Computed values

When V3Ti2Si4(010) surface [P21/c] (6.4 Å thick) is calculated with DFT-PBEsol, the density of states within about 0.2 eV of the Fermi level is 0.889 states/eV per atom.
We ran r2SCAN+SOC on V3Ta2Hf2C7 [R-3m] and found that its density of states within about 0.4 eV of the Fermi level is 0.410 states/eV per atom.
We ran DFT-HSE06 on the neutral tungsten vacancy (V_W) in Ni2RuW [P4/mmm] (simulation box of 32 atoms) and found that its density of states within about 0.4 eV of the Fermi level is 0.495 states/eV per atom.
We ran r2SCAN+rVV10 on the neutral hydrogen self-interstitial (H_i) in BaP2O4H4 [Ccce] (relative to the pure elements, supercell of 44 atoms) and found that its defect formation energy is 2.7 eV.
We ran DFT-PBEsol on cadmium germanium nitride(110) surface [I-42d] (8.6 Å thick) and found that its calculated smallest direct gap is 1.041 eV.
We ran MACE-MPA-0 (machine-learned potential) on SnNi4Pd4Ge3 [Fmm2] and found that its transverse speed of sound in a polycrystal is 1.754 km/s and its elastic Debye temperature is 242.2 K.
We ran DFT-r2SCAN on the (11-20) surface of Y3GeTe2 [P-3m1] (8.5 Å film) and found that its surface energy is 1.1 J/m2.
When Ag3Co4Ir(11-20) surface [P3m1] (5.3 Å thick) is calculated with BLYP, the calculated band gap is 0.0 eV.
When the (11-20) surface of Ba2AgSi [R3m] (4.6 Å film) is calculated with DFT-r2SCAN, the surface energy is 0.5 J/m2.
We ran revTPSS on Ga3AlY2La2 [P-4m2] (remark: doubtful: it includes the strain energy of another functional's geometry) and found that its energy of mixing from LaYAl2 and LaYGa2 in the Fm-3m structure is 5.373 meV/atom.
When the (110) surface of WMoSi2 [P4mm] (13.4 Å film) is calculated with DFT-PBEsol, the surface energy is 2.5 J/m2.
When the neutral zinc vacancy (V_Zn) in ZnN2O6 [Pa-3] (simulation box of 36 atoms) is calculated with DFT (LDA), the net spin moment of the cell is 2 μB and the largest spin moment on one atom is 0.134 μB.
We ran DFT-r2SCAN on Pd4Se3S5 [P3m1] and found that its density of states within about 0.4 eV of the Fermi level is 0.330 states/eV per atom.
When a (100)-oriented slab of Ga3Pd (thickness of about 8 Å, with substitution of the outermost Ga by Al) is calculated with DFT-HSE06, the work function is 4.0 eV.
When Te substituting for B in YB6 [Pm-3m] (1 in 24) is calculated with optB88-vdW, the density of states within about 0.4 eV of the Fermi level is 0.159 states/eV per atom.
We ran DFT-r2SCAN on MnMoV2 [Pmma] and found that its energy of formation is -0.1 eV/atom.